BaIn$_{4}$I$_{6}$ in No. 8
functional: r2SCAN+rVV10
EFG V$_{zz}$ (Ba): -1.42 ×10²¹ V/m²
Ba-site field-gradient asymmetry parameter: 0.76
magnitude of the Ba quadrupole coupling constant: 8.12 MHz
highest pure quadrupole resonance frequency of barium: 4.43 MHz

PdPt$_{2}$Cu$_{6}$ in No. 166
functional: r2SCAN
EFG V$_{zz}$ (Pd): -5.27 ×10²¹ V/m²
Pd-site field-gradient asymmetry parameter: 0.00
magnitude of the Pd quadrupole coupling constant: 84.1 MHz
highest pure quadrupole resonance frequency of palladium: 25.2 MHz
EFG V$_{zz}$ (Cu): 2.42 ×10²¹ V/m²
Cu-site field-gradient asymmetry parameter: 0.09